Calculated properties

Within rev-vdW-DF2, the reaction Ir(cod)(Cp)* → Ir(cod)* + (Cp)* on Ir(211) precovered with 7.7 NH per nm² (1.82 nm² cell, cod: 1,5-cyclooctadiene) (remark: a lower path may have been missed; DFT didn't follow the whole path) is found to have a Ir-C distance in the transition state (breaking bond) of 2.95 Å, a magnitude of the transition state's imaginary frequency (rigid slab) of 39 cm-1, a net Bader charge on the adsorbate in the transition state of 0.05 e and a zero-point correction to the forward barrier of -0.07 eV.